germanium disulfide-II; GW (G0W0@PBE); theoretical band gap: 3.73 eV [experiment: GeS2 (phase not stated): band gap = 3.4 eV]
SnCdZn2O4 (space group Pm); MACE-MPA-0 (machine-learned potential); formation energy: -1.30 eV/atom
TaNbNi2Al4 (space group Cm), at 5 GPa; PBEsol; theoretical band gap: 0.00 eV
GeSi5 (space group P2/m), pressure: 3 GPa; GFN1-xTB (tight binding) (remark: without LO-TO splitting); highest zone-center phonon: 473 cm-1